Relaxed structures from a DFT study of interstitial O near the interface of amorphous Al2O3 on amorphous In3GaZn2O8

They can include metastable forms and reference structures, such as a clean host or a free molecule. Learned potentials proposed many of the starting structures, and made any amorphous part.

A periodic cell (Al52Ga10In30O159Zn20, charge -1, net moment 1 μB), relaxed in r2SCAN:
271
Lattice="11 0 0 0 11 0 0 0 26.1985" pbc="T T T"
O 7.533 9.473 0.238
O 0.323 10.071 0.216
In 8.218 3.519 0.402
In 2.527 3.747 0.632
O 5.53 7.165 0.611
Zn 6.926 0.238 0.802
Zn 3.565 0.35 0.758
O 9.211 5.183 0.999
Ga 5.706 5.266 1.035
O 5.94 3.179 1.142
In 3.456 7.455 1.101
In 9.383 9.107 1.089
O 1.303 7.731 1.16
O 3.827 5.222 1.399
In 0.074 6.028 1.434
O 9.158 2.24 1.714
Zn 0.026 2.434 1.651
O 3.232 9.684 1.716
O 3.237 2.048 1.886
Zn 1.299 9.698 1.996
O 1.01 4 2.289
O 5.828 0.099 2.403
O 9.438 7.488 2.405
O 0.836 0.793 2.599
O 8.835 10.519 2.585
O 6.513 5.626 2.721
Zn 8.443 5.735 2.711
In 5.282 2.1 2.788
O 3.945 7.258 3.16
Zn 4.073 5.173 3.408
Ga 10.305 0.081 3.543
Ga 2.309 1.587 3.482
Zn 8.831 2.717 3.542
In 4.274 9.516 3.52
O 0.54 6.533 3.624
O 0.201 9.423 3.672
O 7.113 1.963 3.93
O 9.404 4.499 4.006
O 3.613 0.475 4.221
O 4.655 3.513 4.176
Ga 10.136 7.724 4.161
O 6.11 8.956 4.22
In 7.244 10.715 4.168
Zn 2.294 7.152 4.268
In 0.6 4.485 4.359
In 6.362 6.896 4.512
O 9.982 1.489 4.631
O 2.626 5.32 4.821
O 1.717 2.614 4.897
O 8.462 7.138 4.967
O 2.909 8.806 5.11
Zn 1.097 9.404 5.472
In 6.267 2.878 5.627
O 6.764 4.984 5.633
O 8.785 10.15 5.61
Zn 4.31 0.538 6.025
O 6.338 0.517 6.018
In 8.872 4.983 6.043
O 10.741 8.041 5.968
In 3.083 3.939 6.22
O 5.18 6.989 6.249
O 0.019 4.897 6.344
In 9.11 1.04 6.508
Zn 1.104 1.649 6.538
O 4.456 2.409 6.611
O 8.078 2.956 6.753
O 1.059 10.728 6.829
In 8.761 8.417 6.907
In 3.911 8.364 6.992
Zn 5.833 5.507 7.293
Zn 0.157 6.558 7.355
O 10.548 2.026 7.556
O 9.056 6.399 7.618
O 1.852 8.047 7.643
O 4.285 10.345 7.577
O 2.054 2.897 7.759
O 4.075 4.791 8.007
In 6.384 10.749 8.064
O 7.122 8.755 8.19
Ga 0.849 9.589 8.244
O 8.314 0.565 8.411
In 3.943 2.513 8.686
O 10.096 9.219 8.793
O 5.903 1.718 8.934
In 7.756 2.751 8.881
O 6.704 4.743 8.888
In 0.301 3.147 9.093
O 4.088 8.013 9.141
Zn 8.44 5.599 9.274
O 0.459 6.738 9.336
Zn 2.281 7.357 9.427
O 9.365 3.892 9.745
O 3.17 1.009 9.864
O 1.644 9.705 9.906
In 3.81 10.046 9.854
In 4.716 5.228 9.959
In 9.305 0.023 10.16
O 5.918 10.231 10.237
Ga 10.274 7.917 10.31
In 6.769 8.274 10.284
O 10.777 1.453 10.43
O 1.67 3.907 10.443
O 8.534 7.135 10.456
Zn 1.449 0.558 10.652
O 4.487 3.28 10.663
Zn 5.917 1.581 10.904
O 7.939 1.627 10.897
O 2.94 6.459 10.977
O 5.806 6.541 11.012
O 9.823 9.467 11.495
Ga 2.874 2.991 11.577
In 9.312 2.848 11.869
In 1.251 5.486 11.941
O 10.741 6.988 11.907
O 3.711 9.518 12.011
In 4.436 7.458 12.239
O 2.109 1.467 12.275
Zn 8.896 6.151 12.251
O 6.31 8.596 12.539
O 10.802 4.046 12.582
O 5.296 1.225 12.67
O 8.086 4.485 12.666
Zn 5.507 10.341 12.699
O 2.922 4.365 12.797
Ga 10.049 8.731 13.212
O 10.084 1.383 13.33
Ga 0.9 1.444 13.623
O 8.752 7.464 13.696
In 2.508 9.414 13.685
O 3.488 7.504 14.017
O 0.694 8.418 14.015
Ga 5.899 1.99 14.193
O 5.653 3.841 14.203
Al 0.004 4.19 14.311
Al 7.455 4.165 14.27
O 0.963 5.622 14.255
Zn 3.847 4.51 14.378
O 7.707 2.375 14.476
In 7.167 8.522 14.505
O 6.31 10.428 14.629
O 1.457 10.979 14.557
O 9.421 9.862 14.738
O 1.021 2.849 14.786
Al 0.778 7.071 15.136
In 9.179 1.008 15.195
O 9.555 4.397 15.326
O 7.309 5.592 15.405
O 3.131 9.369 15.75
O 5.26 1.546 15.926
O 4.083 5.756 15.915
Al 3.708 7.626 15.873
O 5.669 7.662 15.909
Al 8.966 5.974 16.045
O 10.241 7.217 16.019
Al 6.151 0.03 16.258
O 3.053 3.514 16.289
O 2.006 6.914 16.346
Al 9.78 8.956 16.252
Al 1.868 10.51 16.261
Al 5.794 5.838 16.408
Al 1.274 2.615 16.558
O 8.095 8.46 16.602
O 10.432 2.019 16.707
Al 2.419 5.177 16.707
O 7.834 0.364 16.763
O 2.12 1.117 16.887
O 0.304 9.736 16.909
Al 4.563 2.843 16.958
O 0.705 4.317 17.048
O 5.735 4.166 17.245
Al 9.779 3.607 17.257
O 5.515 9.839 17.385
Al 6.56 8.275 17.469
O 8.889 5.189 17.652
O 8.046 2.877 17.764
O 3.928 7.737 17.889
O 6.618 6.419 17.964
Al 7.266 4.427 18.127
O 2.607 10.237 18.232
Al 7.92 1.226 18.304
Al 4.11 9.399 18.342
O 4.22 2.017 18.457
O 2.583 5.285 18.468
Al 0.832 9.623 18.649
Al 2.555 1.117 18.715
O 1.449 2.571 18.768
Al 2.711 6.965 18.918
Al 1.096 4.377 19.044
O 10.209 3.501 19.116
O 1.328 8.008 19.145
O 6.479 0.624 19.161
O 6.827 8.569 19.237
O 9.319 0.887 19.341
O 10.15 9.108 19.263
O 0.049 5.773 19.432
O 0.789 0.219 19.527
Al 10.875 1.864 19.471
Al 7.199 6.834 19.682
O 7.465 4.739 19.877
Al 9.426 5.048 19.869
Al 10.654 7.452 19.887
Al 5.076 1.563 19.967
O 8.911 6.822 20.017
O 4.528 9.388 20.141
Al 9.457 10.364 20.247
Al 6.372 10.021 20.275
O 3.337 0.905 20.411
O 3.402 6.814 20.544
O 1.807 4.323 20.889
O 5.912 6.423 20.861
O 5.887 2.857 20.97
O 7.955 10.232 21.071
O 0.415 1.919 21.232
Al 6.117 4.664 21.301
Al 4.802 7.792 21.291
Al 0.932 0.209 21.424
O 5.555 0.388 21.383
O 2.056 9.843 21.539
Al 3.774 10.503 21.477
O 9.807 4.654 21.584
Al 2.91 5.514 21.618
O 0.123 7.457 21.608
O 10.393 10.421 21.72
O 6.144 8.805 21.979
Al 1.327 3.11 22.07
O 4.331 4.598 22.194
Al 6.48 1.704 22.3
Al 1.67 8.169 22.378
Al 0.07 5.771 22.485
O 3.594 8.286 22.584
O 8.143 2.3 22.68
Al 7.529 9.595 22.657
O 7.152 4.866 22.821
O 1.849 6.31 22.788
Al 8.797 4.11 22.944
O 2.721 2.427 22.991
O 0.583 4.046 23.322
O 3.946 10.929 23.289
O 0.97 0.434 23.419
Al 10.431 10.026 23.42
Al 4.103 3.416 23.497
O 8.953 8.921 23.472
O 6.994 0.096 23.571
O 5.549 2.402 23.681
O 9.777 5.902 23.738
Al 2.605 0.87 23.861
O 0.714 8.82 23.858
O 4.96 6.433 24.087
Al 6.511 5.761 24.228
Al 4.095 7.901 24.212
Al 8.508 1.519 24.258
Al 5.373 10.8 24.344
Al 9.207 7.391 24.407
O 9.797 0.336 24.57
O 9.296 3.37 24.592
O 7.51 7.118 24.834
O 5.334 9.098 24.818
Al 0.024 3.854 24.961
O 3.96 3.395 25.282
O 2.768 8.037 25.347
Al 0.489 0.615 25.371
O 2.305 0.627 25.539
Al 5.635 2.584 25.585
O 6.548 4.605 25.572
Al 0.974 8.412 25.625
O 7.42 1.786 25.651
O 5.141 0.764 25.821
O 10.22 7.773 25.795
Al 6.503 8.211 25.821
O 0.413 2.34 25.875
O 0.973 4.96 25.963

A periodic cell (Al52Ga10In30O159Zn20, charge +1, net moment 1 μB), relaxed in HSE06:
271
Lattice="11 0 0 0 11 0 0 0 26.1985" pbc="T T T"
O 7.53 9.463 0.243
O 0.32 10.052 0.204
In 8.236 3.521 0.386
O 5.525 7.173 0.608
In 2.569 3.74 0.653
Zn 6.925 0.223 0.802
Zn 3.594 0.326 0.769
O 9.237 5.165 1.01
Ga 5.727 5.289 1.033
O 5.982 3.189 1.138
In 3.462 7.459 1.09
O 1.314 7.707 1.14
In 9.382 9.101 1.056
O 3.857 5.213 1.411
In 0.089 6.014 1.398
Zn 0.05 2.408 1.607
O 9.179 2.25 1.692
O 3.262 9.662 1.744
O 3.294 2.022 1.923
Zn 1.325 9.708 1.944
O 1.05 3.954 2.278
O 5.843 0.126 2.43
O 9.457 7.495 2.376
O 0.856 0.781 2.563
O 8.847 10.504 2.56
O 6.519 5.654 2.739
Zn 8.456 5.741 2.694
In 5.34 2.127 2.765
O 3.922 7.256 3.151
Zn 4.098 5.161 3.402
Ga 10.312 0.085 3.491
Ga 2.331 1.521 3.469
Zn 8.865 2.718 3.512
O 0.555 6.492 3.599
O 0.239 9.438 3.628
In 4.249 9.436 3.571
O 7.152 1.968 3.929
O 9.434 4.5 3.994
Ga 10.199 7.738 4.077
In 7.244 10.702 4.121
O 4.696 3.495 4.195
O 6.119 8.938 4.205
O 3.496 0.323 4.295
In 0.632 4.424 4.306
Zn 2.3 7.089 4.262
In 6.389 6.898 4.535
O 10.042 1.497 4.59
O 2.641 5.257 4.819
O 1.762 2.554 4.891
O 8.514 7.141 4.947
O 2.91 8.677 5.221
Zn 1.162 9.485 5.385
O 8.824 10.193 5.538
In 6.308 2.881 5.594
O 6.838 4.989 5.647
O 10.808 8.103 5.874
Zn 4.33 0.483 6.027
O 6.348 0.505 5.979
In 8.936 5.014 6.001
In 3.14 3.833 6.144
O 5.158 6.928 6.241
O 0.072 4.846 6.29
In 9.144 1.068 6.437
Zn 1.161 1.563 6.528
O 4.528 2.361 6.615
O 8.124 2.966 6.715
In 8.835 8.422 6.74
O 1.154 10.631 6.889
Zn 0.344 6.579 7.042
In 3.846 8.215 7.082
Zn 5.862 5.471 7.285
O 10.6 1.951 7.535
O 9.313 6.47 7.574
O 4.331 10.245 7.585
O 2.123 2.842 7.731
O 1.722 7.763 7.893
O 7.165 8.783 7.897
O 4.155 4.699 8.017
In 6.426 10.787 7.988
Ga 0.862 9.461 8.246
O 8.332 0.587 8.341
In 4.006 2.524 8.683
In 7.761 2.814 8.786
O 6.839 4.849 8.885
O 10.132 9.2 8.902
O 5.952 1.727 8.969
In 0.403 3.072 9.033
O 4.38 7.92 9.142
Zn 8.635 5.663 9.161
O 9.469 3.927 9.63
In 6.513 8.073 9.716
O 1.794 9.657 9.85
In 3.922 10.048 9.779
O 3.279 1.009 9.877
In 4.562 5.326 9.948
Zn 2.103 7.565 9.868
In 9.357 0.131 10.052
O 6.038 10.063 10.202
O 10.892 1.434 10.369
O 1.764 3.891 10.392
O 8.398 7.204 10.418
Ga 10.034 8.119 10.52
Zn 1.552 0.526 10.628
O 4.535 3.353 10.688
O 0.391 6.925 10.669
O 8.009 1.745 10.806
Zn 5.97 1.883 10.967
O 3.093 6.409 11.072
O 5.876 6.497 11.072
O 9.834 9.689 11.543
Ga 2.93 2.965 11.592
In 9.251 3.102 11.639
In 1.324 5.39 11.88
Zn 7.595 6.156 11.949
O 3.786 9.485 11.938
O 2.165 1.435 12.263
In 4.497 7.479 12.311
Zn 5.703 10.283 12.298
O 10.888 3.752 12.523
O 5.505 1.124 12.631
O 7.932 4.432 12.61
O 6.282 8.539 12.832
O 2.866 4.234 12.912
O 9.509 7.673 13.018
Ga 10.325 9.794 13.365
O 10.36 0.703 13.521
O 8.404 7.224 13.53
Ga 1.054 1.46 13.684
In 2.724 9.505 13.732
O 0.663 5.782 13.879
O 0.751 8.67 13.853
O 3.463 7.529 14.021
Al 10.939 4.221 14.204
Ga 6.05 1.709 14.287
O 5.74 3.606 14.257
Al 7.528 4.059 14.315
O 7.866 2.267 14.435
Zn 3.966 4.315 14.415
O 1.785 0.078 14.633
In 7.095 8.735 14.709
O 0.903 2.879 14.81
O 6.386 10.681 14.805
Al 0.717 7.191 14.878
O 9.236 9.802 14.886
O 9.425 4.438 15.067
In 9.2 0.999 15.372
O 7.248 5.557 15.387
O 10.162 7.22 15.8
O 3.161 9.315 15.828
O 4.073 5.719 15.901
Al 3.661 7.567 15.873
Al 8.931 5.917 15.97
O 5.644 7.652 15.974
O 5.299 1.573 16.08
O 1.907 6.819 16.108
O 3.009 3.501 16.31
Al 1.948 10.502 16.343
Al 5.775 5.822 16.428
Al 9.752 8.886 16.352
Al 6.18 0.1 16.506
Al 1.233 2.633 16.593
Al 2.37 5.175 16.694
O 8.065 8.409 16.678
O 10.403 2.045 16.769
O 7.896 0.351 16.934
O 0.299 9.704 16.894
O 2.046 1.13 16.969
Al 4.536 2.862 17.032
O 0.631 4.316 17.038
O 5.714 4.176 17.296
Al 9.783 3.589 17.423
Al 6.527 8.218 17.546
O 5.509 9.79 17.453
O 8.891 5.164 17.565
O 8.043 2.892 17.848
O 3.839 7.69 17.886
O 6.621 6.383 18
Al 7.259 4.46 18.148
O 2.585 10.229 18.231
Al 4.067 9.35 18.349
Al 7.92 1.262 18.438
O 2.518 5.305 18.447
O 4.159 2.053 18.53
Al 0.816 9.627 18.664
Al 2.514 1.134 18.776
O 1.413 2.601 18.823
Al 2.68 6.949 18.983
Al 1.089 4.389 19.113
O 6.429 0.629 19.159
O 10.192 3.512 19.21
O 1.303 8.005 19.152
O 6.796 8.519 19.291
O 10.135 9.113 19.259
O 9.323 0.918 19.442
O 0.026 5.771 19.462
O 0.788 0.225 19.551
Al 10.878 1.872 19.562
Al 7.197 6.797 19.738
O 7.49 4.757 19.901
Al 10.645 7.454 19.92
Al 5.039 1.556 20.012
Al 9.422 5.058 19.974
O 8.911 6.825 20.053
O 4.498 9.359 20.145
Al 6.34 9.99 20.304
Al 9.458 10.359 20.277
O 3.31 0.878 20.451
O 3.401 6.785 20.575
O 1.816 4.332 20.922
O 5.901 6.393 20.901
O 5.892 2.845 20.994
O 7.942 10.222 21.064
O 0.438 1.909 21.288
Al 4.802 7.776 21.308
O 5.546 0.374 21.391
Al 6.106 4.642 21.351
Al 0.941 0.196 21.47
O 2.041 9.816 21.55
Al 3.76 10.462 21.502
O 9.821 4.646 21.646
O 0.13 7.439 21.629
Al 2.918 5.509 21.678
O 10.396 10.41 21.739
O 6.136 8.809 21.97
Al 1.351 3.11 22.105
O 4.332 4.579 22.235
Al 6.489 1.683 22.322
Al 1.667 8.163 22.4
Al 0.084 5.767 22.535
O 3.596 8.296 22.584
O 8.144 2.303 22.702
Al 7.523 9.591 22.657
O 7.154 4.859 22.848
O 1.856 6.321 22.826
O 2.73 2.421 23.028
Al 8.796 4.112 22.989
O 0.614 4.06 23.345
O 3.949 10.919 23.299
O 0.99 0.414 23.435
Al 10.417 10.001 23.433
Al 4.115 3.393 23.531
O 8.941 8.909 23.468
O 6.996 0.093 23.561
O 5.553 2.375 23.701
O 9.776 5.892 23.767
Al 2.62 0.858 23.884
O 0.705 8.809 23.864
O 4.966 6.452 24.079
Al 6.509 5.772 24.239
Al 4.101 7.916 24.213
Al 8.528 1.519 24.265
Al 5.382 10.807 24.343
Al 9.203 7.386 24.412
O 9.804 0.322 24.565
O 9.322 3.358 24.607
O 7.509 7.125 24.837
O 5.342 9.106 24.813
Al 0.054 3.827 24.972
O 3.986 3.377 25.312
O 2.776 8.047 25.347
Al 0.505 0.587 25.355
O 2.321 0.596 25.557
O 7.434 1.788 25.648
Al 5.659 2.565 25.596
O 6.567 4.631 25.59
Al 0.977 8.4 25.62
O 5.165 0.751 25.835
O 10.222 7.768 25.791
Al 6.499 8.214 25.815
O 0.435 2.307 25.852
O 1.002 4.918 25.983

A periodic cell (Al52Ga10In30O159Zn20, charge +1, net moment 1 μB), relaxed in HSE06:
271
Lattice="11 0 0 0 11 0 0 0 26.1985" pbc="T T T"
O 7.533 9.468 0.231
O 0.316 10.059 0.197
In 8.239 3.526 0.373
In 2.568 3.744 0.642
O 5.527 7.18 0.601
Zn 6.916 0.225 0.782
Zn 3.588 0.331 0.753
O 9.236 5.164 1.012
Ga 5.728 5.295 1.022
In 9.387 9.111 1.034
O 5.982 3.194 1.124
In 3.464 7.465 1.086
O 1.316 7.719 1.131
O 3.856 5.218 1.407
In 0.084 6.029 1.369
Zn 0.05 2.411 1.596
O 9.179 2.251 1.684
O 3.26 9.668 1.737
O 3.29 2.019 1.917
Zn 1.322 9.714 1.941
O 1.058 3.95 2.268
O 9.47 7.5 2.348
O 5.843 0.124 2.419
O 0.854 0.788 2.565
O 8.851 10.498 2.56
In 5.342 2.127 2.746
O 6.521 5.654 2.725
Zn 8.461 5.742 2.698
O 3.924 7.26 3.154
Zn 4.079 5.142 3.397
Ga 10.313 0.089 3.491
Ga 2.331 1.529 3.472
Zn 8.863 2.708 3.506
O 0.56 6.492 3.58
O 0.245 9.444 3.632
In 4.242 9.443 3.566
O 7.146 1.965 3.923
O 9.431 4.489 3.992
Ga 10.208 7.74 4.048
In 7.241 10.709 4.11
O 4.689 3.48 4.181
O 6.109 8.946 4.215
O 3.487 0.319 4.298
In 0.626 4.428 4.291
Zn 2.299 7.086 4.258
In 6.365 6.893 4.508
O 10.029 1.488 4.603
O 2.638 5.25 4.822
O 1.75 2.554 4.901
O 8.503 7.133 4.898
O 2.881 8.681 5.225
Zn 1.137 9.495 5.413
O 8.807 10.204 5.544
In 6.287 2.877 5.585
O 6.833 4.986 5.627
O 10.784 8.102 5.857
Zn 4.33 0.474 6.026
O 6.349 0.516 5.982
In 8.928 4.986 6.002
In 3.099 3.831 6.175
O 5.139 6.915 6.218
O 0.068 4.867 6.271
In 9.129 1.069 6.461
Zn 1.122 1.583 6.544
O 4.502 2.354 6.609
O 8.085 2.959 6.728
In 8.797 8.395 6.665
O 1.092 10.646 6.922
Zn 0.319 6.59 7.038
In 3.831 8.208 7.061
Zn 5.848 5.457 7.26
O 10.553 2.074 7.496
O 9.284 6.469 7.565
O 4.344 10.229 7.583
O 2.106 2.815 7.778
O 7.153 8.778 7.833
O 1.674 7.77 7.913
O 4.138 4.681 7.997
In 6.446 10.785 7.978
Ga 0.847 9.483 8.296
O 8.343 0.598 8.396
In 4 2.478 8.677
In 7.756 2.818 8.807
O 6.823 4.859 8.864
O 5.956 1.709 8.978
O 10.135 9.252 8.997
In 0.362 3.043 9.09
O 4.376 7.879 9.097
Zn 8.616 5.677 9.174
In 6.505 8.004 9.614
O 9.431 3.95 9.697
In 3.956 9.979 9.78
O 3.351 0.944 9.897
In 4.522 5.313 9.921
Zn 2.041 7.535 9.881
O 1.827 9.617 9.884
In 9.326 0.151 10.156
O 6.083 9.985 10.191
O 10.957 1.332 10.308
O 1.685 3.908 10.441
O 8.385 7.232 10.412
Ga 10.01 8.153 10.546
Zn 1.619 0.501 10.632
O 4.495 3.337 10.674
O 0.342 6.944 10.757
O 8 1.814 10.864
Zn 5.91 1.822 10.961
O 5.845 6.485 11.016
O 3.053 6.39 11.061
Ga 2.895 3.005 11.598
In 9.06 3.306 11.745
O 9.738 9.64 11.67
In 1.265 5.403 11.947
O 3.878 9.415 11.961
Zn 7.533 6.469 12.076
Zn 5.824 10.125 12.244
O 2.174 1.455 12.268
In 4.498 7.393 12.31
O 5.582 0.971 12.604
O 10.765 3.81 12.614
O 7.797 4.655 12.736
O 6.462 8.328 12.828
O 2.841 4.266 12.911
O 9.233 7.046 13.263
Ga 10.365 9.858 13.427
O 10.35 0.741 13.549
Ga 1.067 1.461 13.693
In 2.718 9.443 13.71
O 0.695 8.603 13.836
O 0.732 5.755 13.991
O 3.496 7.504 14.025
O 5.593 3.488 14.197
Ga 6.024 1.608 14.269
Al 7.289 4.037 14.33
Al 10.962 4.219 14.311
O 8.467 6.997 14.32
O 7.828 2.299 14.397
Zn 3.854 4.245 14.477
O 1.739 0.009 14.583
O 0.961 2.865 14.825
In 7.099 8.731 14.761
O 6.369 10.65 14.83
O 9.249 9.774 14.911
Al 0.718 7.183 14.968
In 9.201 1.057 15.383
O 9.562 4.399 15.351
O 7.189 5.349 15.556
O 3.187 9.316 15.796
O 4.068 5.706 15.91
Al 3.685 7.565 15.887
Al 8.921 5.973 15.994
O 10.27 7.234 16.006
O 5.661 7.621 15.987
O 5.321 1.558 16.092
O 1.958 6.856 16.155
O 3.036 3.495 16.317
Al 1.965 10.491 16.319
Al 9.773 8.895 16.422
Al 6.194 0.096 16.545
Al 5.727 5.793 16.515
Al 1.265 2.627 16.632
Al 2.389 5.186 16.711
O 8.075 8.391 16.713
O 10.433 2.056 16.775
O 7.919 0.36 16.92
O 2.095 1.116 16.926
O 0.329 9.739 16.887
O 0.698 4.342 17.027
Al 4.542 2.837 17.053
Al 9.795 3.684 17.274
O 5.66 4.164 17.403
O 5.524 9.773 17.462
O 8.893 5.247 17.648
Al 6.53 8.201 17.572
O 8.056 2.922 17.768
O 3.863 7.692 17.894
O 6.589 6.388 18.038
Al 7.27 4.47 18.14
O 2.609 10.226 18.22
Al 7.937 1.31 18.412
Al 4.084 9.348 18.366
O 4.155 2.008 18.528
O 2.549 5.308 18.461
Al 0.836 9.637 18.648
Al 2.521 1.111 18.762
O 1.436 2.599 18.756
Al 2.685 6.956 18.982
O 6.445 0.653 19.128
O 10.22 3.54 19.125
Al 1.09 4.397 19.08
O 1.317 8.024 19.153
O 10.136 9.13 19.216
O 6.806 8.522 19.309
O 9.328 0.94 19.417
O 0.801 0.241 19.508
Al 10.878 1.898 19.494
O 0.056 5.796 19.453
Al 7.207 6.795 19.758
O 7.488 4.755 19.903
Al 9.435 5.071 19.895
Al 10.649 7.47 19.903
Al 5.043 1.555 20.009
O 8.922 6.84 20.048
O 4.509 9.366 20.149
Al 9.46 10.377 20.247
Al 6.351 9.995 20.305
O 3.298 0.878 20.461
O 3.413 6.799 20.573
O 1.825 4.328 20.896
O 5.913 6.401 20.92
O 5.889 2.846 20.989
O 7.953 10.239 21.054
O 0.444 1.925 21.231
Al 6.118 4.643 21.337
Al 4.814 7.78 21.316
Al 0.955 0.215 21.424
O 5.556 0.379 21.372
O 2.039 9.82 21.53
Al 3.758 10.459 21.499
O 9.824 4.654 21.592
O 0.125 7.465 21.615
Al 2.921 5.508 21.656
O 10.411 10.423 21.701
O 6.146 8.822 21.973
Al 1.346 3.114 22.078
O 4.334 4.585 22.227
Al 6.497 1.691 22.312
Al 1.668 8.17 22.381
Al 0.076 5.775 22.486
O 3.599 8.313 22.58
Al 7.537 9.607 22.648
O 8.152 2.311 22.685
O 7.161 4.858 22.839
O 1.85 6.323 22.794
O 2.724 2.432 23.017
Al 8.814 4.131 22.955
O 0.6 4.061 23.316
O 3.953 10.931 23.287
O 0.987 0.431 23.405
Al 10.436 10.022 23.399
O 6.998 0.103 23.549
Al 4.114 3.398 23.517
O 8.959 8.925 23.451
O 5.553 2.379 23.69
O 9.768 5.898 23.724
Al 2.615 0.866 23.863
O 0.717 8.826 23.851
O 4.977 6.468 24.07
Al 6.518 5.778 24.224
Al 4.104 7.927 24.207
Al 8.539 1.54 24.251
Al 5.384 10.817 24.33
Al 9.212 7.395 24.383
O 9.81 0.333 24.545
O 9.325 3.369 24.591
O 7.519 7.135 24.821
O 5.341 9.118 24.811
Al 0.059 3.827 24.949
Al 0.503 0.593 25.339
O 3.985 3.382 25.301
O 2.779 8.047 25.341
O 2.317 0.59 25.535
O 7.438 1.796 25.633
Al 5.661 2.573 25.582
O 6.569 4.642 25.581
Al 0.982 8.409 25.604
O 5.167 0.758 25.827
O 0.439 2.311 25.839
O 10.232 7.763 25.769
Al 6.502 8.217 25.801
O 1 4.92 25.967
